Calculated properties

compound; space group; system; functional; remark; result
Ge(100)-(2×1), with one OH and one H on each dimer, and every OH on the same side of the row, after replacing 2.3 OH per nm² by F; -; 1.28 nm² cell; rev-vdW-DF2//r²SCAN+rVV10; r2SCAN+rVV10 missed its lab check on level shifts; shift of the vacuum level from the unmodified surface (against the potential deep in the slab) 0.75 eV
SiO2(101) (α-cristobalite, 4.9 single silanols/nm²); -; "reaction O-AlCl(OH)* + H2O → O-Al(OH)2* + HCl (co-reactant's ligand exchange; following O-H* + AlCl3 → O-AlCl2* + HCl and then O-AlCl2* + H2O → O-AlCl(OH)* + HCl; the grafted Al is bonded to one O and one OH of the surface), slab area 1.63 nm² per cell"; HSE06-D3(BJ)//r²SCAN+rVV10; -; "theoretical gap of the thin slab with its surface states (before the step) 7.26 eV; highest occupied level of the slab (before the step, relative to vacuum) -8.76 eV; lowest unoccupied level of the slab (before the step, relative to vacuum) -1.50 eV; theoretical gap of the thin slab with its surface states (after the step, with any gaseous product gone) 7.25 eV; highest occupied level of the slab (after the step, with any gaseous product gone, relative to vacuum) -8.50 eV; lowest unoccupied level of the slab (after the step, with any gaseous product gone, relative to vacuum) -1.25 eV"
excess Ru atom in non-crystalline La2Hf2O7; -; average of the lowest-energy sites of the cells; r2SCAN meta-GGA; "not checked against measurements; a learned potential made the glass"; "transition level above valence band (+4/+2) 1.40 eV; transition level above valence band (+2/+1) 2.02 eV; transition level above valence band (+1/0) 2.32 eV; transition level above valence band (0/-1) 3.25 eV"
aluminum nitride; -; Si-Ti pair (Si_Al–Ti_Al), charge 0, spin 1, about C1 symmetry, nucleus: Ti with 4 N at 2.06 to 2.18 Å, part of the defect and with the most spin; DD-PBE0 on HSE06 geometries; "transition-metal guests' couplings missed their lab check; the orbital term is left out, and may be large"; axial ⁴⁷Ti hyperfine coupling b (A∥ = a + 2b) -3.45 MHz
bixbyite scandium oxide; -; Mg-N pair (Mg_Sc–N_O), charge +3, C1 symmetry, local vibrational mode: the 2nd highest of 2, an asymmetric O-N-O stretch; HSE06 at r²SCAN's lattice; its lab check passed, but had no case like this; harmonic wavenumber 1014 cm-1
reactant complex of the gas-phase protolysis Rh(hfac)(CO)2 + (CH3)3CNH2 → Rh((CH3)3CNH)(CO)2 + Hhfac; -; "singlet; Hhfac: hexafluoroacetylacetone (enol), hfac: hexafluoroacetylacetonate"; PW6B95-D3(BJ)//ωB97X-D3(BJ); not checked against measurements; enthalpy at 298 K relative to the separated reactants -44.2 kJ/mol
WC-type TaN with Cu substituted on Ta sites at the (11-22) twin boundary; -; preferred segregation site, areal solute density 1/0.84 nm⁻²; r2SCAN meta-GGA; -; "shortest Cu-N distance from the solute 1.87 Å; shortest Cu-Ta distance from the solute 2.48 Å; Bader charge of the Cu solute -0.09 e; Hirshfeld magnetic moment of the Cu solute 0.00 μB; Voronoi volume of the Cu solute 17.2 Å³"
reaction Ir(Me-amd)(CO)2* → Ir(CO)2* + Me-amd* on Ir(111) precovered with 5.6 NH per nm²; -; 1.61 nm² cell, Me-amd: N,N'-dimethylacetamidinate; harmonic transition-state theory on RPBE//rev-vdW-DF2; "the layer has a lower arrangement that the search missed; the layer rearranges into a higher form than its reference, and a lower one may exist; the search may have missed a lower arrangement of the layer; may be too fast, as any rise to the separated fragments isn't counted"; log10 of the reaction probability per collision from the gas (300 °C, if the layer doesn't block it) -16.0
α-Al2O3; R-3c; Pt on Al's site, charge 0, spin 1/2, about C1 symmetry, nucleus: Pt with 6 O at 2.00 to 2.19 Å, part of the defect and with the most spin; DD-PBE0 on HSE06 geometries; "transition-metal guests' couplings missed their lab check; the orbital term is left out, and may be large"; axial ¹⁹⁵Pt hyperfine coupling b (A∥ = a + 2b) 267 MHz
Mg-doped InAlP2 (P-4m2, 1.4×10²¹ cm⁻³, 12.5% of In sites substituted); -; ordered alloy, neutral dopants in a periodic supercell, undoped r2SCAN lattice parameters, without SOC; TASK on r²SCAN geometries; not checked against measurements; number of free holes per dopant 1
gaseous VPhCl3; -; name: trichloro(phenyl)vanadium; binary-encounter-Bethe (BEB) theory on Hartree-Fock orbitals with an ωB97M-V threshold; not checked against measurements; "total electron-impact ionization cross section at 10 eV 0.0535 Å²; total electron-impact ionization cross section at 12 eV 0.565 Å²; total electron-impact ionization cross section at 15 eV 2.76 Å²; total electron-impact ionization cross section at 20 eV 7.99 Å²; total electron-impact ionization cross section at 30 eV 15.5 Å²; total electron-impact ionization cross section at 50 eV 21.9 Å²"
Si2H6 adsorbed on fluorinated rutile TiO2(110) with 5.2 terminal and 5.2 bridging F per nm²; -; coverage 0.87 per nm², reacted: split into SiH2F2 (with F2 from the surface, unbound) and SiH4 (unbound), 1 Si-H and 1 Si-Si bonds opened and 1 Si-H bond formed; RPBE-D3//r²SCAN+rVV10; "not checked against measurements; electrons probably enter the slab's conduction band, so it's sensitive to the cell and method; depends on the slab's thickness; the surface is metastable, as it has a lower form; other products may be lower"; reactive adsorption energy from the gas (negative if exothermic) -2.58 eV
F-43m ZnTe containing 5.6×10²⁰ cm⁻³ of Al_Zn defects (3.12% of Zn sites); -; non-SOC calculation, ordered array of charge-neutral dopants, undoped r2SCAN+rVV10 cell parameters; TASK on r²SCAN geometries; "not checked against measurements; the sampled k-points may miss some valleys"; Fermi level above the conduction band edge 0.462 eV
NbC; Fm-3m; Li migration by the interstitial mechanism; PBEsol on r²SCAN geometries; "not checked against measurements; the ideal crystal is unstable in this method"; "migration barrier (in all three dimensions) 1.72 eV; solution energy at the highest saddle (against bulk Li) 5.61 eV"
a-Cr3Si; -; melt-quenched, spin-polarised run started ferromagnetic; LDA on PBEsol geometries; "from only one cell; a learned potential made the glass"; "density of states at the Fermi level 0.95 states/(eV atom); energy above the Pm-3n crystal 0.373 eV/atom"
monoclinic hafnium oxide; -; Sr-Cu pair (Sr_Hf–Cu_i), charge +2, spin 1/2, about C1 symmetry, nucleus: Cu with 4 O at 1.81 to 1.83 Å and 2 Hf at 2.58 to 2.59 Å, part of the defect, 3.7 Å from the atom with the most spin; PBEsol on HSE06 geometries; not checked against measurements; quadrupole coupling eQVzz/h of ⁶³Cu 39.3 MHz
B3 (zinc blende) Al0.67Sc0.33N substitutionally doped with 4.17 cation% Hf and 4.17 anion% C; -; zero pressure, one Al30Sc16Hf2C2N46 SQS; r²SCAN+rVV10; not checked against measurements; energy relative to the wurtzite phase 127.1 meV per formula unit
amorphous Ga-Zn oxide (Ga:Zn = 5:1); -; 102 O atoms, defect-free, quenched sample 5; LAK on r²SCAN geometries; "such values missed their lab check; a learned potential made the glass"; "mean size of the quadrupole coupling C_Q of ¹⁷O (over all) 4.71 MHz; mean size of the quadrupole coupling C_Q of ¹⁷O (over the 89 bonded to 3 metals) 4.95 MHz; mean size of the quadrupole coupling C_Q of ¹⁷O (over the 11 bonded to 4 metals) 2.72 MHz"
bare (111) slab of bixbyite-phase In2O3; -; "surface In atom (bonded to 5 O, and to Cl of the adsorbate; 0.9 Å below the adsorbate-free surface's top heavy atom; one of 2 alike) beside reacted TiCl4 (split into Cl3Ti (on In and O) and Cl (on In)), θ = 0.56 nm⁻²"; r²SCAN ΔSCF on r²SCAN+rVV10 geometries; "its lab check passed, but had no case like this; its calibration, in a metal, may not carry over; other products may be lower"; core-level In 3d5/2 binding energy (from the vacuum level of the adsorbate-free surface, calibrated to one measured line) 449.69 eV
O vacancy with added NH near the interface of amorphous Al2O3 on ZnO(11-20); -; 0.5 Å from interface 1 on the amorphous Al2O3 side; r2SCAN meta-GGA; "one site in one model; a lower structure may be missing; its depth differs with its charge; not checked against measurements"; "binding energy (positive if bound) relative to a free NH radical (charge +2 before and after) 1.70 eV; binding energy (positive if bound) relative to a free NH radical (Fermi level at the VBM of ZnO) 1.70 eV"
amorphous InGaZnO4 slab bearing 6.9 OH per square nanometer of surface; -; "band of the Al-O stretch of O bonded to Al, Ga and In (mixed with the In-O stretch of O bonded to Al, Ga and In; one mode per cell) at the reacting site after the step O-AlMe(OiPr)* + H2O → O-Al(OH)(OiPr)* + CH4 (earlier: AlMe2(OiPr) monomer binds at O-H and loses Me as CH4), supercell cross-section 1.2 nm²"; r²SCAN+rVV10; "such values missed their lab check in r2SCAN+rVV10; one small patch, and a learned potential made the glass; the product may have lower forms"; "harmonic wavenumber 756 cm-1; harmonic wavenumber with D in place of H 756 cm-1"
interstitial oxygen near the interface between amorphous Al2O3 and the underlying amorphous SiO2; -; in Al2O3 (amorphous), d = 2.6 Å from interface 1, bonded neighbours 1 Al + 1 Si and 1 Al + 1 Si in charge states +1 and -2, respectively; HSE06 hybrid DFT; "one site in one model; the glass itself may hold the carrier; includes a wider rearrangement of the stack; the defect moves or rebonds away from this site; not converged with the cell's size; its depth differs with its charge; this method missed its lab check"; "transition level above valence band of amorphous Al2O3 (+1/-1) 0.92 eV; transition level below conduction band of amorphous Al2O3 (+1/-1) 4.51 eV; transition level above valence band of amorphous SiO2 (+1/-1) 1.45 eV; transition level below conduction band of amorphous SiO2 (+1/-1) 6.03 eV"
β-Ga2O3; C2/m; In on Ga's site next to Zn on Ga's site, charge 0, spin 1/2, on the Ga site with 4 O at a mean 1.84 Å and the Ga site with 6 O at a mean 2.00 Å, about Cs symmetry, nucleus: Zn with 4 O at 1.88 to 2.02 Å, part of the defect, 2.02 Å from the atom with the most spin; HSE06 hybrid DFT; the isotropic part lacks core polarization; "principal ⁶⁷Zn hyperfine value (smallest in size) -13.3 MHz; principal ⁶⁷Zn hyperfine value (middle in size) -22.2 MHz; principal ⁶⁷Zn hyperfine value (largest in size) -23.9 MHz"
amorphous In-Ga oxide (In:Ga = 1:1); -; "Ga atom (bonded to 4 O; 3.12 Å from the defect) at interstitial H (charge +1; as a hydroxyl; nearest metals Ga at 2.5 Å, In at 2.6 Å, In at 2.9 Å, Ga at 3.1 Å and Ga at 3.2 Å)"; LAK on r²SCAN geometries; "such values missed their lab check; a learned potential made the glass"; quadrupole coupling C_Q of ⁷¹Ga 12.9 MHz
gas-phase ligand-exchange TS for NbCl5 + GeH4 → NbHCl4 + GeH3Cl; -; reaction path with 2S+1 = 1; ωB97X-D3(BJ); -; "Nb-Cl distance (breaking bond) 2.55 Å; Nb-Cl Mayer bond order (breaking bond) 0.64; Ge-H distance (breaking bond) 1.81 Å; Ge-H Mayer bond order (breaking bond) 0.30; Nb-H distance (forming bond) 1.80 Å; Nb-H Mayer bond order (forming bond) 0.60"
N_O point defect close to the interface of amorphous HfO2 on amorphous InGa3Zn2O8; -; 0.6 Å from interface 1 on the amorphous InGa3Zn2O8 side; r2SCAN meta-GGA; "one site in one model; a metastable level in HSE06; the glass itself may hold the carrier; includes a wider rearrangement of the stack; an unsure charge correction; the same calculation in HSE06 missed its lab check"; transition level above valence band of amorphous InGa3Zn2O8 (+5/+4) 0.88 eV
monoclinic ZrO2; P21/c; Al on Zr's site next to a vacancy of O, charge 0, spin 1/2, on the O site with 3 Zr at a mean 2.09 Å, about C1 symmetry, nucleus: O with 4 Zr at 2.16 to 2.28 Å, 2.23 Å from the atom with the most spin; HSE06 hybrid DFT; -; net p spin on the atom (in its PAW sphere) 0.005 electrons
4H-silicon carbide; -; Ti-C pair (Ti_Si–C_i), 4H polytype, charge -1, Cs symmetry, atom: the defect's C, with 1 C, 1 Si and 1 Ti as neighbours; r2SCAN meta-GGA; -; "single-atom (Einstein) wavenumber (stiffest axis, with all other atoms held) 1241 cm-1; single-atom (Einstein) wavenumber (middle axis, with all other atoms held) 690 cm-1; single-atom (Einstein) wavenumber (softest axis, with all other atoms held) 329 cm-1"
the reaction AlI3* → AlI2* + I* on Al-terminated NiAl(100); -; -; harmonic transition-state theory on r²SCAN+rVV10//rev-vdW-DF2; "the same calculation in rev-vdW-DF2 missed its lab check on barriers; an adsorbate has partly split; it probably has a faster way to split"; log10 of the backward rate constant in s⁻¹ (300 °C, per site at unit coverages) 8.9
Hf_1 on Pt(100); -; -; transition-state theory on r²SCAN+rVV10; "this method missed its lab check on barriers; the prefactor is assumed, and may be tenfold off"; "rate per path of exchange with a surface atom (25 °C) 280 s⁻¹; rate per path of exchange with a surface atom (100 °C) 28000 s⁻¹; rate per path of exchange with a surface atom (250 °C) 5.2e+06 s⁻¹; rate per path of exchange with a surface atom (400 °C) 9.5e+07 s⁻¹"
gallium zinc oxide (amorphous, 2 Ga per 1 Zn); -; "O atom (of a hydroxyl; neighbours Zn at 1.89 Å (which has 4 O), Zn at 1.89 Å (4 O); H at 0.992 Å; 0.99 Å from the defect) at interstitial H (charge +1; as a hydroxyl; nearest metals Zn at 2.3 Å, Ga at 2.4 Å, Zn at 2.5 Å, Ga at 2.7 Å and Ga at 3.2 Å)"; r²SCAN with a full core hole; "such values missed their lab check; a learned potential made the glass; includes a lasting rearrangement of the glass"; "shift of the onset of the O K-edge absorption (relative to the same atom without the defect) 0.80 eV; shift of the centroid of the O K-edge absorption (relative to the same atom without the defect) 0.95 eV"
tetragonal P4mm PbZr0.5Ti0.5O3(001) slab between two VN(001) contacts held at the same potential; -; 17 cation planes thick, ending in PbO, ordered alloy, rock-salt VN strained to fit the film, abrupt single-domain model, planes counted from the interface that the polarization points away from; r²SCAN+rVV10; not checked against measurements; "mean cation Bader charge in cation plane 13 1.40 e; mean cation Bader charge in cation plane 14 2.45 e; mean cation Bader charge in cation plane 15 1.39 e; mean cation Bader charge in cation plane 16 2.45 e; mean cation Bader charge in cation plane 17 0.88 e"